[DFT-r2SCAN] Si4GeSn3 (space group Cm), neutral Si vacancy (site 2 of 3), 32-atom cell, from the pure elements (remark: doubtful: it includes the strain energy of another functional's geometry): defect formation enthalpy ΔHf = 1.89 eV
[DFT-PBEsol] Al2CoIr (space group P4/mmm): electronic DOS in a window of about ±0.4 eV centered on the Fermi energy = 0.330 states/eV per atom, spin polarization near EF = 9.59 %, highest spin moment of any atom = 0.200 μ_B
[DFT-PBEsol] AlBNSb (space group R3m): cell parameter a = 3.395 angstrom, lattice constant c = 17.34 angstrom, mass density = 4.994 g/cm3, average nearest-neighbor distance ⟨dNN⟩ = 1.842 angstrom, shortest interatomic distance = 1.566 angstrom
[optB88-vdW] WTaS3Te (space group P3m1): enthalpy of formation = -0.90 eV atom⁻¹
[DFT-PBEsol] ordered Ga0.5Al0.5P (space group P3m1): V/N = 20.3 Å^3/atom
[PBE+D3(BJ)] Bi2Sb4Te9 (space group Cm), atomically thin sheet, 1 ML: computed lowest direct bandgap = 0.991 eV
[optB88-vdW] TaPt3S2Se6 (space group Pm), neutral Pt vacancy (next to 2 S and 4 Se), 36-atom cell: electronic DOS in a window of about ±0.4 eV centered on the Fermi energy = 0.348 states/eV per atom
[r2SCAN+D3(BJ)-ATM] ordered In0.5Al0.5Sb0.5As0.5 (11-20) surface (space group P3m1), 6.6 Å thick: VBM depth below vacuum = 5.33 eV
[DFT-PBE] ordered SnSe1.5S0.5, Al replacing Sn (next to 6 Se) in a sheet, 1 in every 12 substituted (remark: doubtful): total magnetic moment per cell = 1 μ_B
[DFT-PBEsol] Li3SbO4 (100) surface (space group I4/mmm), 10.4 Å thick: conduction band minimum below the vacuum level = 4.03 eV
[DFT-PBEsol] ordered Sn0.5Si0.5O2 (100) surface (space group P-421m), 11.3 Å thick (remark: doubtful: it includes the strain energy of another functional's geometry): surface energy σ = 1.05 J/m^2
[DFT-r2SCAN] MnCaSi (space group P4/nmm), Ga replacing Si, 1 in every 8 substituted: electronic DOS in a window of about ±0.4 eV centered on the Fermi energy = 0.687 states/eV per atom, spin polarization near EF = -8.40 %, total magnetic moment per cell = 23.31 μ_B, highest spin moment of any atom = 3.117 μ_B
[DFT-r2SCAN] ordered In0.5Al0.5As0.5P0.5 (11-20) surface (space group P3m1), 4.1 Å thick: computed electronic band gap = 2.32 eV
[DFT-PBEsol] AlB2P2As (space group P3m1), (11-20) surface, 10.0 Å film: work function φ = 4.63 eV
[optB88-vdW] NiCu5 (space group C2/m), (100) surface, 8.2 Å film: work function φ = 5.14 eV
[DFT-PBEsol] SrAl4 (space group I4/mmm), Ge substituting for Al (5-fold site), 5% Ge: electronic DOS in a window of about ±0.4 eV centered on the Fermi energy = 0.321 states/eV per atom
[WC] MnCdBr2Cl2, atomically thin sheet: VBM depth below vacuum = 6.09 eV
[DFT-PBEsol] NiCoV2Si8 (space group C2/m): V/N = 13.8 Å^3/atom
[DFT-PBEsol] Zn2PBr (space group R3m), neutral antisite P on the Br sublattice, 28-atom supercell, referenced to the pure elements: defect formation enthalpy ΔHf = 1.13 eV
[DFT-PBE] rock-salt BaO (space group Fm-3m): incompressibility = 68 GPa [experiment: bulk modulus = 75.4 GPa (rock salt, 298 K, adiabatic, Hill average of single-crystal constants, ultrasonic pulse)]
[PW91] MgBe3O4 (space group Cm), (010) surface, 7.1 Å film: VBM depth below vacuum = 5.84 eV
[SCAN] GaScF6 (space group R-3) (remark: doubtful): harmonic mean of the directional hole effective masses = 4.870 m0
[DFT-r2SCAN] GeSi2 (11-20) surface (space group P3m1), hydrogen-terminated film, 7.8 Å thick: conduction band minimum below the vacuum level = 3.31 eV
[DFT-PBE] A-type La2O3, neutral La self-interstitial, 30-atom host supercell: maximum change in position of a host atom = 0.311 angstrom